compound	symmetry	system	method	remark	result
ordered Hf0.5Zr0.5O2	Pc	hafnium-site tungsten, polar orthorhombic phase, Hf and Zr in alternate (001) planes, charge +2, atom: O with 1 W at 1.84 Å, 1 Hf at 2.32 Å and 1 Zr at 2.39 Å, 1.8 Å from the defect	HSE06 ΔSCF on r2SCAN geometries	such values missed their lab check	O 1s BE shift referenced to the same crystallographic site in the pristine host 1.33 eV; ΔEB(O 1s) relative to the perfect-crystal O site average 1.09 eV
amorphous indium gallium zinc oxide with an atomic ratio of In:Ga:Zn = 2:1:1	-	O atom (of a hydroxyl; neighbours Zn at 1.91 Å (which has 4 O), Zn at 2.00 Å (3 O); H at 0.979 Å; 0.98 Å from the defect) at interstitial H (charge -1; as a hydroxyl; nearest metals Zn at 2.5 Å, Zn at 2.6 Å, In at 2.6 Å, In at 2.8 Å and Ga at 2.8 Å)	LAK ΔSCF on r2SCAN geometries	a learned potential made the glass; metals trap two of the electrons, and in HSE06 such forms are almost never as stable as charge +1; includes a lasting rearrangement of the glass; without the cell's charged background, about 0.2 eV higher per unit of positive charge	O 1s core-level binding energy shift relative to the O average in the defect-free film 0.22 eV